DFT results

At the HSE06 hybrid DFT level, interstitial O near the interface of GeO2 on Ge(001) (0.6 Å into the amorphous GeO2 from interface 1, bonded to 2 Ge at charge 0, bonded to 2 Ge at charge -2) (remark: one site in one model; shallow levels aren't counted; the defect moves or rebonds away from this site) shows a thermodynamically stable charge state across the entire band gap of Ge of 0.00 e.